DFT results

According to DFT-PBEsol, the (001) surface plane of Co4Ni [Immm, #71] (6.1 Å film) has a nearest-neighbor distance averaged over all atoms of 2.359 angstrom, a z_max − z_min of the slab's atomic positions of 4.692 angstrom and a minimum interatomic distance of 2.346 angstrom.

At the DFT (LDA) level, Ta2V3Ni [R-3m, #166] shows a near-Fermi-level density of states (DOS, window half-width ≈ 0.4 eV) of 1.165 states/eV per atom.

At the MVS level, the (110) surface of YbPb [P4/mmm] (10.0 Å film) shows an E_vac − EF of 3.05 eV.

According to SevenNet-0 (machine-learned potential), a P-on-As substitution (P(As)) (site 1 of 6) in ordered In0.625Ga0.375As [Pmm2, #25] (1 in 16) has a substitution energy of -0.04 eV.

According to DFT-r2SCAN, ordered Cs0.5K0.5AsF4 [C2, #5] has an E_f of -2.58 eV/atom.

According to DFT-HSE06, a (101) film of EuRu2As2 (about 8 Å thick, with P for the outermost As) has a calculated electronic band gap of 0.00 eV.

According to DFT-HSE06, the (100) surface of HfSbTe [Immm] (7.7 Å film) has an E_vac − EF of 4.34 eV.

According to DFT-HSE06, the (11-20) surface plane of ordered Mg0.2Cd0.2Zn0.6Te [R3m, #160] (8.8 Å film) has an EA of 3.20 eV.